Calculated properties

rutile TiO2, Mo substitutional on Ti, charge 0, spin 1, about C2h symmetry, nucleus: Ti with 6 O at 1.89 to 2.00 Å, 2.97 Å from the atom with the most spin, mean of 2 alike by DFT-HSE06 (remark: hardly checked against measurements for such a metal) -> ⁴⁷Ti hyperfine matrix eigenvalue with the smallest absolute value -2.89 MHz, principal titanium-47 hyperfine parameter of intermediate magnitude -2.95 MHz, largest-magnitude principal value of the ⁴⁷Ti hyperfine tensor -2.99 MHz, a_iso^core(⁴⁷Ti) 0.68 MHz
antiferrodistortive SrTiO3, Os substitutional on Ti, charge +2, spin 1, about C1 symmetry, nucleus: Ti with 6 O at 1.88 to 2.01 Å, 3.94 Å from the atom with the most spin by DFT-HSE06 (remark: hardly checked against measurements for such a metal; some of the distortion may be the host's own) -> ⁴⁷Ti hyperfine matrix eigenvalue with the smallest absolute value 0.75 MHz, principal titanium-47 hyperfine parameter of intermediate magnitude 0.83 MHz, largest-magnitude principal value of the ⁴⁷Ti hyperfine tensor 0.84 MHz, a_iso^core(⁴⁷Ti) 0.16 MHz